Computed values

crystal, space group, system, functional, remark, result, measured
ordered AlSe0.25S0.75, P3m1, "Cd replacing Al (site 1 of 4), 1 out of 16", PBE+D3(BJ), -, lattice parameter along the a axis 3.630 Å; c-axis lattice parameter 15.63 Å; average distance from the dopant site to its 4 nearest neighbors 2.538 Å; volume change per atom 0.098 %, -
TiRuSi, Pnma, "Al substituting for Si, 25% Al", PBE, -, lattice parameter along the a axis 6.077 Å; lattice constant b 4.084 Å; c-axis lattice parameter 7.176 Å; average distance from the dopant site to its 9 nearest neighbors 2.664 Å; volume change per atom 1.840 %, -
SnBiSbS4, -, "As substituting for S (next to 3 Sb and 3 Sn) in a sheet, 1 in 16", PBE, -, lattice parameter along the a axis 4.047 Å; distance between the outermost atomic planes 9.959 Å; average distance from the dopant site to its 6 nearest neighbors 2.909 Å; ΔA_atom/A_atom 1.357 %, -
MgZn2O3, P31m, "Ag replacing Mg, 1 out of 6", PBEsol, -, lattice parameter along the a axis 5.644 Å; c-axis lattice parameter 5.234 Å; average distance from the dopant site to its 4 nearest neighbors 2.201 Å; volume change per atom 1.502 %, -
γ-CuTi-type TiAg, -, -, PBEsol, -, lattice parameter along the a axis 2.876 Å; c-axis lattice parameter 8.026 Å; crystal density 7.791 g/cc; mean NN distance 2.822 Å; shortest interatomic contact 2.767 Å, a = 4.11 Å (tP4)
SnGe7Si4, P3m1, -, PBEsol, -, lattice parameter along the a axis 3.994 Å; c-axis lattice parameter 19.80 Å, -
Heusler MnCo2Ge, -, -, PBEsol, -, lattice parameter along the a axis 5.651 Å, a = 5.74 Å (L2_1 Heusler)
willemite-II Si3N4, I-43d, "Ga replacing Si, 1 out of 12", PBE, -, lattice parameter along the a axis 6.537 Å; average distance from the dopant site to its 4 nearest neighbors 1.919 Å; volume change per atom 2.248 %, -
Pt, -, -, PBE, -, lattice parameter along the a axis 3.968 Å; crystal density 20.74 g/cc; mean NN distance 2.806 Å; shortest interatomic contact 2.806 Å, "a = 3.923 Å (cubic, 300 K), density = 21.45 g/cm³ (pure)"
K2RuMoO6, P4/mmm, -, PBE, -, lattice parameter along the a axis 3.928 Å; c-axis lattice parameter 7.875 Å, -
δ-AuSn, -, "Pb replacing Sn, 1 out of 16", r2SCAN, -, lattice parameter along the a axis 4.371 Å; c-axis lattice parameter 5.601 Å; average distance from the dopant site to its 6 nearest neighbors 2.976 Å; volume change per atom 0.564 %, -
Ge3C, Cm, -, r2SCAN, -, lattice parameter along the a axis 6.295 Å; lattice constant b 3.634 Å; c-axis lattice parameter 24.16 Å, -
MoSSe, P-6m2, "Sc replacing Mo (next to 6 S), 1 out of 8", r²SCAN+D3(BJ), -, lattice parameter along the a axis 3.298 Å; c-axis lattice parameter 12.44 Å; average distance from the dopant site to its 6 nearest neighbors 2.512 Å; volume change per atom 2.220 %, -
Fe2VN3, P3m1, "Nb replacing vanadium, 1 out of 4", PBEsol, doubtful, lattice parameter along the a axis 2.999 Å; c-axis lattice parameter 7.490 Å; average distance from the dopant site to its 4 nearest neighbors 2.014 Å; volume change per atom 1.614 %, -
SnGeH, -, sheet, PBE, -, lattice parameter along the a axis 4.395 Å; distance between the outermost atomic planes 7.651 Å, -
B2 CoAl, Pm-3m, "Zn replacing Al, 6.25% Zn doping", PBE, -, lattice parameter along the a axis 2.853 Å; average distance from the dopant site to its 8 nearest neighbors 2.488 Å; volume change per atom 0.074 %, -
Si5GeN8, Pm, -, PBE, -, lattice parameter along the a axis 7.742 Å; lattice constant b 2.965 Å; c-axis lattice parameter 7.770 Å, -
InAlPSb, P3m1, "Pb replacing In, 1 out of 9", r2SCAN, -, lattice parameter along the a axis 4.215 Å; c-axis lattice parameter 7.137 Å; average distance from the dopant site to its 4 nearest neighbors 2.824 Å; volume change per atom 0.718 %, -
Sn3Ge2SiN8, Pm, -, r2SCAN, -, lattice parameter along the a axis 8.297 Å; lattice constant b 3.215 Å; c-axis lattice parameter 8.324 Å; conventional unit-cell parameter β 118.3 deg, -
hcp Al, P63/mmc, -, r2SCAN, -, lattice parameter along the a axis 2.813 Å; c-axis lattice parameter 4.654 Å, -
Ba3Sc2S6, I4/mmm, -, PBEsol, -, lattice parameter along the a axis 4.898 Å; c-axis lattice parameter 24.70 Å; crystal density 3.890 g/cc; mean NN distance 2.625 Å; mean separation ⟨d⟩ between barium and its 8 closest neighbors 3.317 Å, -
HfMoSe3Te, P3m1, -, rev-vdW-DF2, -, lattice parameter along the a axis 3.478 Å; c-axis lattice parameter 13.43 Å, -
Pt2Ga3, P-3m1, -, r2SCAN, -, lattice parameter along the a axis 4.238 Å; c-axis lattice parameter 5.263 Å, "a = 4.23, c = 5.18 Å (Ni2Al3 type, X-ray diffraction)"
ordered AlP0.2As0.8, Cm, -, PBE, -, lattice parameter along the a axis 6.961 Å; lattice constant b 20.11 Å; c-axis lattice parameter 4.019 Å, -